Sc₅Rh₄Ir (P4/mmm) / r²SCAN / field gradient Vzz (Ir) -1.52 ×10²¹ V/m² / field gradient's asymmetry (Ir) 0.00 / quadrupole coupling size (Ir) 29.9 MHz / highest NQR line (Ir) 15.0 MHz
MnPd₆Au (P4/mmm) / r²SCAN / field gradient Vzz (Au) 1.40 ×10²¹ V/m² / field gradient's asymmetry (Au) 0.00
PdAu2O4 (P4/ncc) / r²SCAN / field gradient Vzz (Au) 8.13 ×10²¹ V/m² / field gradient's asymmetry (Au) 0.45 / quadrupole coupling size (Au) 107 MHz / highest NQR line (Au) 55.6 MHz
Mn₂PdAu₂ (C2/m) / r²SCAN / field gradient Vzz (Au) -10.2 ×10²¹ V/m² / field gradient's asymmetry (Au) 0.07 / quadrupole coupling size (Au) 135 MHz / highest NQR line (Au) 67.4 MHz
Cs6Au2H3Cl (C2/m) / r2SCAN+rVV10 / field gradient Vzz (Au) 20.3 ×10²¹ V/m² / field gradient's asymmetry (Au) 0.41 / quadrupole coupling size (Au) 268 MHz / highest NQR line (Au) 138 MHz
Sr₂PtSn (P2₁/m) / r²SCAN / field gradient Vzz (Pt) -43.6 ×10²¹ V/m² / field gradient's asymmetry (Pt) 0.16
SrGdAuTe2Se (Cmcm) / r2SCAN+rVV10 / field gradient Vzz (Au) -5.96 ×10²¹ V/m² / field gradient's asymmetry (Au) 0.65 / quadrupole coupling size (Au) 78.9 MHz / highest NQR line (Au) 42.1 MHz
Ca3Pt2Ga3 (Cmcm) / r²SCAN / field gradient Vzz (Pt) 15.1 ×10²¹ V/m² / field gradient's asymmetry (Pt) 0.12
Ca2Au2Ga (Immm) / r²SCAN / field gradient Vzz (Au) 26.4 ×10²¹ V/m² / field gradient's asymmetry (Au) 0.28
NiIrAsO₆ (P3̄1c) / r2SCAN+U / field gradient Vzz (Ir) 3.86 ×10²¹ V/m² / field gradient's asymmetry (Ir) 0.00
Nd₂AuP₂O (C2/m) / r²SCAN / field gradient Vzz (Au) 55.7 ×10²¹ V/m² / field gradient's asymmetry (Au) 0.32 / quadrupole coupling size (Au) 736 MHz / highest NQR line (Au) 374 MHz
Y3Mg2Ir2PtZn (Amm2) / r²SCAN / field gradient Vzz (Ir) 17.9 ×10²¹ V/m² / field gradient's asymmetry (Ir) 0.50
GdOsIrSi₂ (I4̄m2) / r²SCAN / field gradient Vzz (Os) 6.16 ×10²¹ V/m² / field gradient's asymmetry (Os) 0.00
MgIrPdZn (Pmmm) / r²SCAN / field gradient Vzz (Ir) -7.12 ×10²¹ V/m² / field gradient's asymmetry (Ir) 0.58
PtGeTe4 (C2/m) / r2SCAN+rVV10 / field gradient Vzz (Pt) -3.05 ×10²¹ V/m² / field gradient's asymmetry (Pt) 0.94
LaPt₂In₂ (I4/mmm) / r²SCAN / field gradient Vzz (Pt) -16.0 ×10²¹ V/m² / field gradient's asymmetry (Pt) 0.00
TlHgUCl₆ (P3̄1c) / r2SCAN+rVV10 / field gradient Vzz (Hg) 2.48 ×10²¹ V/m² / field gradient's asymmetry (Hg) 0.01 / quadrupole coupling size (Hg) 23.2 MHz / highest NQR line (Hg) 11.6 MHz
Ca₂Ir₂B (Immm) / r²SCAN / field gradient Vzz (Ir) 30.7 ×10²¹ V/m² / field gradient's asymmetry (Ir) 0.96
MgAu₂Sb (P4/mmm) / r²SCAN / field gradient Vzz (Au) -21.8 ×10²¹ V/m² / field gradient's asymmetry (Au) 0.02
Ca₂NpIr₃ (R3̄m) / r²SCAN / field gradient Vzz (Ir) 52.2 ×10²¹ V/m² / field gradient's asymmetry (Ir) 0.01
Sr₂PtCu₃Ga₄ (P4̄m2) / r²SCAN / field gradient Vzz (Pt) 3.83 ×10²¹ V/m² / field gradient's asymmetry (Pt) 0.00
Fe₄Ni₁₅Ir (P4/mmm) / r²SCAN / field gradient Vzz (Ir) -6.38 ×10²¹ V/m² / field gradient's asymmetry (Ir) 0.00 / quadrupole coupling size (Ir) 126 MHz / highest NQR line (Ir) 63.0 MHz
Ca2CoAuN (P4/mmm) / r²SCAN / field gradient Vzz (Co) 1.24 ×10²¹ V/m²
La8Ir3PTe4 (R-3m) / r2SCAN+rVV10 / field gradient Vzz (Ir) -12.7 ×10²¹ V/m² / field gradient's asymmetry (Ir) 0.09 / quadrupole coupling size (Ir) 251 MHz / highest NQR line (Ir) 126 MHz
Y₂Pt₂Au (P4/mbm) / r²SCAN / field gradient Vzz (Pt) 24.6 ×10²¹ V/m² / field gradient's asymmetry (Pt) 0.22 / field gradient Vzz (Au) 27.7 ×10²¹ V/m² / field gradient's asymmetry (Au) 0.00
PtCuGa (P3m1) / r²SCAN / field gradient Vzz (Pt) -7.30 ×10²¹ V/m² / field gradient's asymmetry (Pt) 0.00
PtGa₂Al (Cmcm) / r²SCAN / field gradient Vzz (Pt) 13.1 ×10²¹ V/m² / field gradient's asymmetry (Pt) 0.33
Li₃Mg₂OsO₆ (C2/m) / r²SCAN / field gradient Vzz (Os) 3.19 ×10²¹ V/m² / field gradient's asymmetry (Os) 0.43
HgIn₂Te₂Se₂ (P1) / r2SCAN+rVV10 / field gradient Vzz (Hg) 4.15 ×10²¹ V/m² / field gradient's asymmetry (Hg) 0.91 / quadrupole coupling size (Hg) 38.8 MHz / highest NQR line (Hg) 21.9 MHz
RhPtGaAl (P4mm) / r²SCAN / field gradient Vzz (Pt) -11.3 ×10²¹ V/m² / field gradient's asymmetry (Pt) 0.00
AuSb₃S (P2₁/m) / r2SCAN+rVV10 / field gradient Vzz (Au) 5.81 ×10²¹ V/m² / field gradient's asymmetry (Au) 0.81 / quadrupole coupling size (Au) 76.9 MHz / highest NQR line (Au) 42.5 MHz
Ba3AuZn3 (C2/m) / r²SCAN / field gradient Vzz (Au) 18.0 ×10²¹ V/m² / field gradient's asymmetry (Au) 0.66 / quadrupole coupling size (Au) 239 MHz / highest NQR line (Au) 128 MHz